delta3-MoN / r2SCAN, harmonic / r2SCAN wavenumber of the lowest Γ-point optical phonon (negative when imaginary) -106 cm⁻¹ / r2SCAN maximum zone-center phonon frequency without the nonanalytic correction 646 cm⁻¹ / minimum r2SCAN phonon frequency at cell-doubling zone-boundary points (negative if imaginary) -69 cm⁻¹ / largest imaginary phonon frequency (r2SCAN, given as negative, 0 if none) -106 cm⁻¹ / highest frequency in the r²SCAN phonon dispersion 646 cm⁻¹